amorphous SiO2 with 4.1 OH per nm², tricarbonyl(trimethylenemethane)ruthenium adsorbed on a full inhibitor layer of HCOOH (bound by HCOOH + OH* → CHO2* + H2O; 4.1 per nm²), 1.45 nm² cell by transition-state theory on HSE06-D3(BJ)//r2SCAN+rVV10 (remark: not checked against measurements; one patch of a glass that a learned potential made; the slab has a lower form; with estimated vibrations) -> log10[k_des,mol (s⁻¹)] at 150 °C 11.9, log10[k_des,mol (s⁻¹)] at 250 °C 13.0